CuPt-type In₀.₅Ga₀.₅As, (112̄0) face, 4.2 Å film | PBE+D3 | computed smallest direct gap: 1.745 eV; vs expt.: bulk In0.5Ga0.5As (alloy, F-43m): band gap 0.75 eV
PbSnTe₂ [No. 166] | HSE06 hybrid DFT | computed band gap: 0.6 eV
WMoS2Te2 [Cm], sheet, 3 layers | rev-vdW-DF2 | ionization energy: 5.1 eV
NiCu5 [Cmmm], (010) surface, 10.6 Å film | DFT (PBEsol) | surface energy: 1.8 J/m2
Hf2ReS3Se3, sheet | DFT (PBEsol) (remark: doubtful) | density of states within about 0.4 eV of the Fermi level: 0.555 states/eV per atom
RhCo [No. 187], (112̄0) face, 6.5 Å film | DFT (PBEsol) | surface energy: 2.7 J/m2
metallic silver, (1 1 1) face, 7.2 Å film | DFT (PBE) | mean distance to the nearest neighbour: 2.921 Å | distance between the film's outermost nuclei: 4.759 Å | shortest distance between two atoms: 2.921 Å
RbLuSe₂ [No. 166], point defect Sb_{Se}, 1 in 14 | DFT (PBE) | net spin moment of the cell: 0.998 μB | largest spin moment on one atom: 0.227 μB